First-principles data

## Eu2PI (R-3m, No. 166)
PBEsol results
DOS near EF (about ±0.2 eV): 2.759 states/eV per atom
average band velocity magnitude at EF: 0.419 10⁵ m/s
spin polarization near the Fermi level: 96.57 %
highest spin magnetic moment among all atomic sites: 6.767 Bohr magnetons

## V4Rh5, (100) film, about 8 Å thick ({110} on the underlying cubic axes), with Ir for the outermost Rh
MS-B86bl results
DOS near EF (about ±0.2 eV): 1.028 states/eV per atom